First-principles data

| compound | symmetry | system | functional | remark | result |
|---|---|---|---|---|---|
| α-quartz SiO2 | P3221 | P on Si's site next to interstitial H, net spin 1 μB at charge +1 and 0 μB at charge 0, in a metastable form at charge +1 | HSE | one charge is never the lowest (negative U); the carrier changes its orbital on the way; one vibration describes it poorly; such barriers missed their lab check, and real ones can be far lower | non-radiative hole-capture barrier by Marcus theory, starting from charge state 0 0.04 eV |
| GaN:Al (P63mc, [Al] = 1.2×10²¹ cm⁻³, 2.78% of Ga sites) | - | non-SOC calculation, ordered array of neutral impurities, host at its undoped r2SCAN lattice constants | r²SCAN | not checked against measurements | rms electron–impurity matrix element times supercell volume at momentum transfer 0.61 Å⁻¹, 1.21 eV from the band edge 18 eV Å³ |